Simulation summary

Pt12Rh3Fe in P4/mmm, #123 was studied in r²SCAN, where its resistivity times mean free path along worst axis equals 10.2 ×10⁻¹⁶ Ω m² and its spin polarisation of current equals 12 %.
Within r²SCAN, ZnZr3C2 in P63/mmc, #194 is found to have a unscreened plasma energy of free electrons of 3.33 eV, a least unscreened plasma energy over polarisations of 1.95 eV, a lowest plasmon of 16.53 eV, a sunlight absorbed by an opaque piece of 48 %, a daylight through a 10 nm film of 42 % and a width of hyperbolic range of 0.00 eV.
Within HSE, ScK3Sb2S6 in C2/m, #12 is found to have a calculated band gap of 2.09 eV.
Within r2SCAN+rVV10, KFr3Te2 in P-4m2, #115 is found to have a volume of 57.4 Å³ per atom.
Within r2SCAN+U, RhMgCuO4 in Imma, #74 is found to have a mean Bader basin volume (Cu) of 9.2 Å³, a mean Bader basin volume (Mg) of 5.4 Å³, a mean Bader basin volume (Rh) of 10.8 Å³ and a mean Bader basin volume (O) of 12.9 Å³.
Pb3MnCa5 in P63/mcm, #193 was studied in r²SCAN, where its plasma frequency equals 1.95 eV, its rms Fermi velocity equals 3.61 ×10⁵ m/s, its resistivity times mean free path equals 52.5 ×10⁻¹⁶ Ω m², its lowest plasma frequency equals 1.67 eV, its highest plasma frequency equals 2.41 eV and its resistivity times mean free path along best axis equals 35.6 ×10⁻¹⁶ Ω m².
Within r²SCAN, L10 GaTi is found to have a plasma frequency of 5.04 eV, a rms Fermi velocity of 4.97 ×10⁵ m/s, a resistivity times mean free path of 9.90 ×10⁻¹⁶ Ω m², a lowest plasma frequency of 4.44 eV, a highest plasma frequency of 5.31 eV and a resistivity times mean free path along best axis of 8.92 ×10⁻¹⁶ Ω m².
Within r²SCAN, PdPtBi2 in P-3m1 is found to have a mean Bader basin volume (Pd) of 19.6 Å³, a mean Bader basin volume (Pt) of 22.7 Å³ and a mean Bader basin volume (Bi) of 24.5 Å³.